| Crystal | Symmetry | Method | Remark | Bulk modulus B [GPa] |
|---|---|---|---|---|
| Fe4Co3 | R-3m, No. 166 | MACE-MPA-0 (machine-learned potential) | - | 208 |
| BaCuGa2 | Cmcm | GGA-PBEsol | - | 53 |
| IrIn2O6 | P42/mnm, No. 136 | GGA-PBEsol | doubtful | 180 |
| MnFe3Zn2Al2 | Fmmm, No. 69 | PET-OMat-S (machine-learned potential) | doubtful: it relaxed to a cell whose proportions differ from the given one's by over 8% | 116 |
| ordered LiGaSTe0.75Se0.25 | P1, No. 1 | PET-OMat-S (machine-learned potential) | - | 34 |
| NiCuTe | P4/nmm, No. 129 | GGA-PBEsol | - | 115 |
| FeCoPtNi | I-4m2, No. 119 | GGA-PBEsol | - | 234 |
| Hf4VC5 | I4/mmm, No. 139 | GGA-PBEsol | - | 254 |
| AuIn3 | Pmmn, No. 59 | PET-OMat-S (machine-learned potential) | doubtful: it relaxed to a cell whose proportions differ from the given one's by over 8% | 38 |
| ordered Hf0.5Zr0.5Sb0.5As0.5 | P-3m1, No. 164 | GGA-PBEsol | - | 120 |
| Zr5Cu2Al | I4/mmm, No. 139 | GGA-PBEsol | - | 114 |
| ordered Sr0.5Ca1.5CuSb | P-4m2, No. 115 | SevenNet-l3i5+D3(BJ) (machine-learned potential) | - | 47 |
| Mn2CrGeN | I4/mcm, No. 140 | GGA-PBEsol | doubtful | 228 |
| Ti5ZnGa2 | I4/mmm | MACE-MPA-0 (machine-learned potential) | - | 115 |
| HfTiPt3Ni3 | Fmmm, No. 69 | MACE-MPA-0 (machine-learned potential) | - | 220 |
| Ta2Pd4AgHg2 | C2/m, No. 12 | PET-OMAD-S (machine-learned potential) | - | 173 |